PBEsol on r²SCAN geometries gives an Al-on-Ta substitution in TaTiN2 [I41/amd] (ordered alloy) (remark: not checked against measurements) a dissolution energy of Al with elemental bulk Al and Ta as reference states of 0.17 eV.
PBEsol on r²SCAN geometries gives an added Li atom in a-MgSiO3 (q = +1, EF = Eg/2 above the VBM, average of the lowest-energy sites of all cells) (remark: not checked against measurements; a learned potential made the glass; the glass settled further in some cells) a heat of solution relative to bulk Li of -2.48 eV and a solution energy relative to a free Li atom of -4.16 eV.
r²SCAN+rVV10 predicts that one NH3 molecule in carbon-doped oxide (SiCOH) with one CH3 for every three Si (amorphous Si30C10O55H30 model) (guest in the most stable position of one cell, its centre 2.28 Å from the nearest atom of the empty glass, nearest guest–host pair N–Si at 2.06 Å) (remark: not checked against measurements; the glass is a bond-switching model) has an insertion energy (from the gas phase, negative when bound) of -0.54 eV and a ZPE correction to the solution energy of 0.15 eV.
r²SCAN+rVV10 predicts that one H2O molecule in amorphous HfSiO4 network (guest in the most stable position of one cell, its centre 2.5 Å from the nearest atom of the empty glass, nearest guest–host pair H–O at 1.63 Å) (remark: not checked against measurements; a learned potential made the glass; for the intact gas, which may also react with the glass) has an insertion energy (from the gas phase, negative when bound) of -1.27 eV and a ZPE correction to the solution energy of 0.11 eV.
r²SCAN on r²SCAN+rVV10 geometries gives one He atom in Si27C18O45H54 model of porous organosilicate glass (SiCOH) with two methyls for every three silicon atoms (guest in the most stable position of one cell, its centre 2.83 Å from the nearest atom of the empty glass, nearest guest–host pair He–H at 2.83 Å) (remark: not checked against measurements; the glass is a bond-switching model) an insertion energy (from the gas phase, negative when bound) of 0.01 eV.
PBE0-D3(BJ) on r²SCAN+rVV10 geometries gives one N2 molecule in a-SiN:H with 20 at.% H (Si44N62H26 model) (guest in the most stable position of one cell, its centre 3.15 Å from the nearest atom of the empty glass, nearest guest–host pair N–H at 2.59 Å) (remark: not checked against measurements; the glass is a bond-switching model; for the intact gas, which may also react with the glass) an insertion energy (from the gas phase, negative when bound) of -0.40 eV.
r²SCAN on r²SCAN+rVV10 geometries predicts that one CO molecule in densified amorphous SiO2 (at one cell's lowest site, centred 2.56 Å from the nearest atom of the undisturbed glass, closest contact C to O 2.69 Å) (remark: not checked against measurements; the glass is a bond-switching model) has an insertion energy (from the gas phase, negative when bound) of 0.19 eV.
RPBE on r²SCAN geometries predicts that a Ru interstitial in TiSi2 [Fddd] (remark: not checked against measurements) has a heat of solution of Ru from bulk ruthenium of 2.24 eV.
RPBE on rescaled r²SCAN geometries gives a Cl interstitial in TaC [Fm-3m] (most stable site, Cl takes a site of C and pushes that atom out, Cl next to 6 C and 6 Ta, host C displaced off the lattice sites, Cl taken from Cl2 gas) (remark: not checked against measurements; the small cell strains the interstitial, raising its energy) a dissolution energy neglecting zero-point vibrations of 8.46 eV and a dissolution energy with r2SCAN zero-point correction of 8.50 eV.
r²SCAN+rVV10 on rescaled r²SCAN geometries predicts that an O interstitial in TiN [Fm-3m] (most favorable position, O surrounded by 4 Ti and 4 N atoms, supplied by H2O decomposition with H2 evolution) (remark: not checked against measurements) has a dissolution energy neglecting zero-point vibrations of 4.42 eV and a dissolution energy with r2SCAN zero-point correction of 4.24 eV.
PBEsol on r²SCAN geometries predicts that a substitutional Co impurity in W [Im-3m] (remark: not checked against measurements) has a heat of solution of Co from bulk cobalt of 1.12 eV.
optB86b-vdW on r²SCAN geometries gives a Ge-on-Si substitution in CoSi2 [Fm-3m] (rich limits from the elemental reference phases or the onset of spontaneous vacancy formation, neglecting secondary compound phases) (remark: not checked against measurements) a solution energy of Ge under Co-rich conditions, relative to bulk Ge of 0.01 eV and a solution energy of Ge under Si-rich conditions, relative to bulk Ge of 0.68 eV.
PBEsol on r²SCAN geometries predicts that a Ti-on-Ru substitution in AlRu [Pm-3m] (remark: not checked against measurements) has a dissolution energy of Ti with elemental bulk Ti and Ru as reference states of 0.13 eV.
r2SCAN meta-GGA gives an Al-on-Ti substitution in TiRu [Pm-3m] (rich limits from the elemental reference phases or the onset of spontaneous vacancy formation, neglecting secondary compound phases) (remark: not checked against measurements) a solution energy of Al under Ru-rich conditions, relative to bulk Al of -2.09 eV and a solution energy of Al under Ti-rich conditions, relative to bulk Al of -0.40 eV.
PBEsol on r²SCAN geometries predicts that an interstitial Cu impurity in hydrogenated silicon carbonitride dielectric (amorphous SiCN:H, [H] = 39 at.%) (q = 0, ensemble mean over amorphous models, lowest-energy site in each) (remark: not checked against measurements; the glass is a bond-switching model) has a heat of solution relative to bulk Cu of 2.02 eV and a solution energy relative to a free Cu atom of -2.05 eV.
r²SCAN+rVV10 on rescaled r²SCAN geometries predicts that F trapped at a vacancy of N in TiAlN2 [I41/amd] (F next to 3 Al and 3 Ti, including the vacancy's formation, F taken from HF with release of H2, removed N referred to the pure element) (remark: not checked against measurements) has a dissolution energy neglecting zero-point vibrations of 3.09 eV and a dissolution energy with r2SCAN zero-point correction of 3.03 eV.
r2SCAN meta-GGA gives a Cu-on-W substitution in WC [P-6m2] (rich limits from the elemental reference phases or the onset of spontaneous vacancy formation, neglecting secondary compound phases) (remark: not checked against measurements) a solution energy of Cu under W-rich conditions, relative to bulk Cu of 4.64 eV and a solution energy of Cu under C-rich conditions, relative to bulk Cu of 4.18 eV.
PBEsol on r²SCAN geometries gives one excess Zn atom in organosilicate low-k dielectric (SiCOH) with 1/4 of bridges as CH2 (q = +2, EF = Eg/2 above the VBM, average of the lowest-energy sites of all cells) (remark: not checked against measurements; the glass is a bond-switching model) a heat of solution relative to bulk Zn of 4.06 eV and a solution energy relative to a free Zn atom of 2.48 eV.
DD-PBE0 on r²SCAN geometries gives an extra Al atom in amorphous SiO2 of ordinary density, built by bond switching (charge 0, mean over cells' lowest sites) (remark: not checked against measurements; the glass is a bond-switching model) a solution energy relative to a free Al atom of -1.48 eV.
r2SCAN meta-GGA predicts that a C interstitial in Ni3Si [Pm-3m] (C in its ground-state site, adjacent to 6 Ni, carbon reference state: diamond) (remark: not checked against measurements) has a dissolution energy neglecting zero-point vibrations of 1.54 eV.
r²SCAN+rVV10 on r²SCAN geometries predicts that an extra Cu atom in fluorosilicate glass (SiOF) with 7% F (charge 0, mean over cells' lowest sites) (remark: not checked against measurements; the glass is a bond-switching model) has a heat of solution relative to bulk Cu of 3.57 eV and a solution energy relative to a free Cu atom of -0.56 eV.
r2SCAN meta-GGA predicts that an added Ru atom in a-GeSe2 (q = -1, EF = Eg/2 above the VBM, average of the lowest-energy sites of all cells) (remark: not checked against measurements; a learned potential made the glass; the guest binds to a flaw of the glass in some cells; an electronic state is unsure) has a heat of solution relative to bulk Ru of 0.00 eV and a solution energy relative to a free Ru atom of -6.28 eV.
RPBE on rescaled r²SCAN geometries predicts that one O atom captured by the Al monovacancy in ScAl3 [Pm-3m] (O coordination: 3 Al + 2 Sc, incl. E_f of the Al vacancy, μ_O from O2(g), μ_Al from elemental Al) (remark: not checked against measurements) has a dissolution energy neglecting zero-point vibrations of -1.46 eV and a dissolution energy with r2SCAN zero-point correction of -1.44 eV.
PBEsol on r²SCAN geometries gives an added Na atom in a-TiSi (seeded in the largest open-volume sites and relaxed, site-averaged) (remark: not checked against measurements; a learned potential made the glass) a heat of solution relative to bulk Na of 2.01 eV.
HSE06 on r²SCAN geometries predicts that an added Ru atom in a-Zn2SiO4 (q = +4, EF = Eg/2 above the VBM, average of the lowest-energy sites of all cells) (remark: not checked against measurements; a learned potential made the glass) has a solution energy relative to a free Ru atom of -3.12 eV.
PBEsol on rescaled r²SCAN geometries gives one N atom captured by the Ni monovacancy in NiSi [Pnma] (N neighbouring 3 Si and 1 Ni, vacancy creation included, N from NH3 precursor giving off H2, Ni removed to its elemental phase) (remark: not checked against measurements) a dissolution energy neglecting zero-point vibrations of 3.24 eV and a dissolution energy with r2SCAN zero-point correction of 2.84 eV.
RPBE on r²SCAN geometries gives an added Mo atom in a-Cu50Ta50 (seeded in the largest open-volume sites and relaxed, site-averaged) (remark: not checked against measurements; a learned potential made the glass) a heat of solution relative to bulk Mo of 1.05 eV and a solution energy at the transition state of the lowest-barrier hop (bulk Mo reference) of 1.92 eV.
r²SCAN+rVV10 on rescaled r²SCAN geometries gives the O–vacancy complex in V [Im-3m] (O coordinated by 5 V, vacancy formation energy included, O from H2O releasing H2) (remark: not checked against measurements; run without spin, though r2SCAN would give the crystal moments) a dissolution energy neglecting zero-point vibrations of -0.12 eV and a dissolution energy with r2SCAN zero-point correction of -0.34 eV.
PBEsol on r²SCAN geometries predicts that Cu on Rh's site in Rh [Fm-3m] (remark: not checked against measurements) has a heat of solution of Cu from bulk copper of 0.40 eV.
RPBE on r²SCAN geometries predicts that an added Al atom in a-Ti35Al15N50 (seeded in the largest open-volume sites and relaxed, site-averaged) (remark: not checked against measurements; a learned potential made the glass) has a heat of solution relative to bulk Al of 0.63 eV.
HSE06 on r²SCAN geometries gives an extra Mo atom in amorphous AlN (charge +1, Fermi level at mid-gap, mean over cells' lowest sites) (remark: not checked against measurements; a learned potential made the glass) a solution energy relative to a free Mo atom of -2.39 eV.
RPBE on r²SCAN geometries predicts that an added Rh atom in a-Ir45Ta55 (seeded in the largest open-volume sites and relaxed, site-averaged) (remark: not checked against measurements; a learned potential made the glass) has a heat of solution relative to bulk Rh of -0.45 eV and a solution energy at the transition state of the lowest-barrier hop (bulk Rh reference) of 0.92 eV.